DFT results

At the DFT-PBEsol level, the (110) surface plane of cubic LaYAgAl (space group F4̄3m) (film thickness 10.4 Å) shows a work function of 3.1 eV.

At the DFT-PBEsol level, tetragonal Ni₂AuIn₂ (space group P4/mbm) shows an elastic stiffness constant C33 of 127.1 GPa, an elastic stiffness constant C44 of 66.08 GPa, a Hill-averaged Poisson ratio of 0.369, a polycrystalline P-wave velocity of 3.968 km/s, a transverse sound velocity vt of the polycrystalline aggregate of 1.807 km/s and a Debye temperature (elastic) of 242.2 K.